crystal, case, functional, remark, result
4H-SiC, "(Ti(Si)–As(Si)) defect complex, 4H polytype, charge 0, spin 1/2, on the hexagonal site of Si and the quasi-cubic site of Si, about Cs symmetry, nucleus: Si with 4 C at 1.83 to 1.90 Å, 3.11 Å from the atom with the most spin, mean of 2 alike", r²SCAN on HSE06 geometries, "rough, as it's sensitive to the k-mesh; the isotropic part lacks core polarization", A_iso(²⁹Si) -24.8 MHz; A_dip(²⁹Si) (A∥ = A_iso + 2A_dip) -1.20 MHz
Te on Si's site near the interface of pseudomorphic Si0.75Ge0.25 on Si(001), "depth 2.0 Å in Si (interface 1), site coordinated by 4 Si", TASK, one site in one model; shallow levels aren't counted, "stable defect charge at EF − EV = 0, with EV that of Si₀.₇₅Ge₀.₂₅ 2 e; q(EF = E_CBM), Si₀.₇₅Ge₀.₂₅ 0.00 e"